At the PBE0-D3(BJ)//ωB97X-D3(BJ) level, the gas-phase dissociation MoCl(NCMe)2 → Mo(NCMe)2 + Cl (NCMe: acetonitrile) (remark: not checked against measurements) shows a bond strength (BDE, 0 K) of 4.60 eV.